Calculated properties

| formula | space group | system | experiment | functional | remark | γ_surf [J/m²] |
|---|---|---|---|---|---|---|
| AlInO3 | P63/mmc | (10-10) face, 11.3 Å thick film | - | PBEsol | - | 1.08 |
| In2GaAs3 | I-4m2 | (100) face, 4.2 Å thick film | - | PW91 | doubtful: it includes the strain energy of another functional's geometry | 0.38 |
| ordered Hf0.8Zr0.2N | Immm | (010) face, 4.5 Å thick film | - | PBE | - | 1.47 |
| Al2GeSiO7 | Cm | (010) face, 3.9 Å thick film | - | PBE+D3(BJ) | doubtful: it includes the strain energy of another functional's geometry | 2.31 |
| hexagonal MnCoGe | P63/mmc | (11-20) face, 8.2 Å thick film | - | optB86b-vdW | doubtful: it includes the strain energy of another functional's geometry | 2.00 |
| β-cristobalite SiO2 | I-42d | (110) face, 12.5 Å thick film | SiO2 (phase not stated): mean surface energy 0.287 J/m² (surface free energy in vacuo) | PBE | - | 1.90 |
| Sn | Fm-3m | (110) surface, 3.4 Å film | Sn (I41/amd): mean surface energy 0.673 J/m² (at melting point, in vacuum, zero creep) | BLYP | doubtful: it includes the strain energy of another functional's geometry | 0.12 |
| Ag3As | P63/mmc | (0001) face, 9.6 Å thick film | - | PBE | - | 0.58 |
| cubic TaC | - | (001) face, 8.9 Å thick film | TaC (phase not stated): mean surface energy 1.29 J/m² (1373 K) | PBEsol | doubtful: it includes the strain energy of another functional's geometry | 1.84 |
| CuPt-ordered InSb0.5As0.5 | - | (11-20) face, 8.9 Å thick film | - | LDA | doubtful: it includes the strain energy of another functional's geometry | 0.53 |
| Ga2AlBi3 | I-4m2 | (100) face, 9.0 Å thick film | - | PBEsol | - | 0.43 |
| ordered PbS0.8Se0.2 | I4/mmm | (100) face, 4.2 Å thick film | - | PET-OMAD-S (machine-learned potential) | - | 0.26 |